First-principles data

alpha-ZnP2 (P4_32_12, No. 96), Zn 2p core level, reference: zinc, in space group 194
functional: r2SCAN
binding energy with respect to the top of the valence band: 1021.15 eV
binding energy shift ΔEB: -0.65 eV
core-level binding energy shift due to initial-state effects: -1.19 eV
final-state screening contribution to the chemical shift: 0.55 eV

CuY3SiSe7 (P6_3, No. 173), at 600 K
functional: r2SCAN
force from third-order IFCs as % of that from second-order IFCs at classical thermal displacements: 24
four-phonon share of heat-carrying phonon scattering in per cent: 13
wave-like tunneling share of κL in percent: 37

VAgRb2S4 (Fddd, No. 70)
functional: r²SCAN with spin–orbit coupling
electrical conductivity per relaxation time σ/τ of the undoped material at 900 K: 0.00086 ×10¹⁸ per Ω m s

erythrosiderite (K2FeCl5·H2O)
functional: r²SCAN+U and HSE06
band center of the strongest IR absorption: 3492 cm-1
intensity of the strongest infrared line: 3042 km/mol
ΣI_IR: 6569 km/mol
highest infrared-active longitudinal optical mode frequency: 3524 cm-1

HfBa4O6 (R-3c, No. 167)
functional: r2SCAN
band center of the strongest IR absorption: 288 cm-1
intensity of the strongest infrared line: 1861 km/mol
ΣI_IR: 8800 km/mol
highest infrared-active longitudinal optical mode frequency: 506 cm-1

BaGe(BO3)2 (R-3)
functional: r2SCAN
root-mean-square displacement of Ba along one axis at 298 K: 0.089 Å
root-mean-square displacement of Ge along one axis at 298 K: 0.066 Å
root-mean-square displacement of B along one axis at 298 K: 0.073 Å
root-mean-square displacement of O along one axis at 298 K: 0.088 Å

andalusite-type Al2GeO5, free carriers (electrons)
functional: r²SCAN with spin–orbit coupling
Seebeck coefficient (1e+18 cm⁻³ doping, 600 K): -473 μV K⁻¹
Seebeck coefficient (1e+19 cm⁻³ doping, 600 K): -278 μV K⁻¹
Seebeck coefficient (1e+20 cm⁻³ doping, 600 K): -110 μV K⁻¹

La4N2S3 (C2/m, No. 12)
functional: r²SCAN+rVV10
first moment of the normalized lanthanum partial phonon density of states: 127 cm-1
first moment of the normalized nitrogen partial phonon density of states: 407 cm-1
first moment of the normalized sulfur partial phonon density of states: 198 cm-1